First-principles data

Q: What does PBEsol+D3 give for rhombohedral KBiO3 [R-3]?
A: The elastic constant C44 is 19.82 GPa, the highest zone-centre vibration of the computed cell is 541.8 cm⁻¹, the Poisson's ratio (Hill average) is 0.320, the longitudinal speed of sound in a polycrystal is 3.976 km/s, the transverse speed of sound in a polycrystal is 2.046 km/s and the elastic Debye temperature is 263.7 K.

Q: What does HSE06 give for the (010) surface of GeSiN2O [Cm] (4.5 Å film)?
A: The ionization potential is 7.11 eV.

Q: What does PBEsol give for monoclinic Nb3CoNi7 [Cm]?
A: The density of states within about 0.4 eV of the Fermi level is 0.686 states/eV per atom.

Q: What does rVV10 give for rhombohedral TiAl3O6 [R3]?
A: The largest spin moment on one atom is 0.858 μB.

Task: estimate the PBE result for the point defect Mn(Zn) in trigonal CdZnTe2 [P3m1] (1 out of 9).
Answer: lattice constant a 4.520 Å, lattice constant c 7.458 Å, mean distance from the doped site to its 4 nearest neighbours 2.753 Å and change in volume per atom 0.292 %

Task: estimate the PBEsol result for a (100)-oriented surface of monoclinic CaCdF4 [C2/m] (slab thickness = 6.2 Å).
Answer: ionization potential 8.05 eV

Q: What does HSE06@PBE give for a (10-10)-oriented surface of WZ GaAs (slab thickness = 3.4 Å)?
A: The ionization potential is 5.72 eV.
Measurements on GaAs (F-43m) find an ionisation energy of 5.56 eV.

Q: What does LDA give for ZrTiSi2 [P21/m] (remark: doubtful: it includes the strain energy of another functional's geometry)?
A: The formation energy is -0.88 eV per atom.

Task: estimate the LDA result for a sheet of ZrSeTe [P3m1] (2 layers).
Answer: density of states within about 0.2 eV of the Fermi level 0.261 states/eV per atom

Task: estimate the HSE06@PBE result for gamma-InSe.
Answer: calculated band gap 0.87 eV
Experiment gives it a band gap of 1.32 eV (rhombohedral, indirect).

Task: estimate the r2SCAN+rVV10 result for monoclinic Hf2Sn2Se3S5 [Cm] (remark: doubtful: it includes the strain energy of another functional's geometry).
Answer: formation energy -1.10 eV per atom

Q: What does vdW-DF give for a (100)-oriented surface of tetragonal Al5N3As2 [I-4m2] (slab thickness = 7.1 Å) (remark: doubtful: so small a gap may close between the k-points)?
A: The calculated band gap is 0.09 eV.